{"formula": "cubic titanium nitride (TiN)", "sg": "Fm-3m", "case": "relaxed [111] tensile loading at a fixed hydrostatic pressure of −2 GPa, stress and strain measured from equilibrium at that pressure", "xc": "DFT-r2SCAN", "remark": "past the first instability in r2SCAN", "volume change at 15% tensile strain [%]": 9.1, "volume change at 17.5% tensile strain [%]": 10.9, "volume change at 20% tensile strain [%]": 12.8, "volume change at 22.5% tensile strain [%]": 14.8, "volume change at 25% tensile strain [%]": 16.8, "volume change at 27.5% tensile strain [%]": 18.9}
{"formula": "rhombohedral zinc indium gallium oxide (ZnInGaO4)", "sg": "R3m", "case": "P-for-Zn substitution, ordered model, q = +3", "xc": "DFT-HSE06", "remark": "its small supercell probably lowers the symmetry", "minimum principal value of the onsite force-constant tensor Φ_ii of the phosphorus atom [eV/Å²]": 50.6, "on-site force constant of P along the intermediate principal axis [eV/Å²]": 61.5, "on-site force constant of P along the stiffest direction [eV/Å²]": 61.9}
{"formula": "free pair of neutral fluorine and iridium atoms", "case": "lowest electronic state found, relative to the separated-atom limit", "xc": "scalar-relativistic Hartree-Fock", "remark": "not checked against measurements", "V(r = 0.2 Å) [eV]": 10767.2, "V(r = 0.25 Å) [eV]": 6642.2, "V(r = 0.3 Å) [eV]": 4276.0, "V(r = 0.35 Å) [eV]": 2847.3, "V(r = 0.4 Å) [eV]": 1972.2, "V(r = 0.45 Å) [eV]": 1408.5}
{"formula": "AlN (amorphous)", "case": "one H2 molecule, at one supercell's bottleneck, ringed by 4 Al and 4 N atoms and centred 1.72 Å from the nearest atom of the empty host, with a closest H–N contact of 1.65 Å", "xc": "rev-vdW-DF2 on r²SCAN+rVV10 geometries", "remark": "not checked against measurements; a learned potential made the glass; for the intact gas, which may also react with the glass", "activation energy of permeability (peak of the lowest-barrier path across the glass, gas-phase reference) [eV]": 2.90, "diffusion activation energy E_D (maximum along the most favourable pathway through the glass, measured from the most stable site) [eV]": 2.21}